First-principles data

Sr$_3$Y$_2$O$_6$ [I4/mmm] (at the lattice parameters of Sr$_3$Sc$_2$O$_6$) was studied in HSE, where its calculated minimum direct energy gap equals 4.741 eV.

Within MS-PBEl, A15 trivanadium silicide [Pm$\bar{3}$n] (uniaxial [110] strain of -2%) is found to have a density of states within about 0.2 eV of the Fermi energy of 1.395 states/eV per atom, a strain energy E$_s$ of 1.146 meV/atom and an applied uniaxial stress (σ > 0 for tension) of -2.648 GPa.

rubidium hexafluorotantalate (RbTaF$_6$) [Fm$\bar{3}$m] (+3% strain along the [111] axis, no transverse cell relaxation) was studied in G0W0+BSE, where its lowest direct exciton binding energy equals 4.972 eV, its first bright exciton energy E$_X$ equals 7.108 eV and its refractive index n at 589 nm with electron-hole interaction equals 1.317.

Within GGA-PBEsol, ZrPd$_2$O$_6$ [P$\bar{3}$1m] (uniaxial [1$\bar{1}$00] strain of +0.5%) is found to have a cell volume per atom of 11.2 Å³/atom.

Fr$_2$CuAgSO$_3$ [Cm] was studied in r²SCAN, where its cell volume per atom equals 28.0 Å³/atom.

TiOsIrIn [F-43m] was studied in HSE (remark: doubtful), where its calculated minimum direct energy gap equals 0.533 eV.

Ti$_4$Nb$_7$Mo [I4/mmm] was studied in GGA-PBEsol, where its lowest optical phonon frequency at Γ (imaginary shown as negative) equals -32.94 cm⁻¹.

Within PBEsol+DMFT, TiCu2Al [Fm-3m] is found to have a largest persistent d-electron local moment in the paramagnet of 0.148 μB, a largest unscreened (instantaneous) d-shell local moment of 1.660 μB and a ratio of the quasiparticle effective mass to the band mass of 1.148.

Within RS-DDH, Sr$_2$ScNbO$_6$ [Fm$\bar{3}$m] is found to have a calculated electronic band gap of 4.86 eV.

SrPbCu$_2$O$_2$S$_2$ [P3m1] was studied in HSE, where its calculated electronic band gap equals 0.00 eV.

Within r²SCAN-L, TiNbC$_2$ [R$\bar{3}$m] is found to have a cell volume per atom of 10.7 Å³/atom.

Within HSE, CdSnAsSb [R3m] (+1.5% uniaxial strain along [0001]) is found to have a cell volume per atom of 32.0 Å³/atom.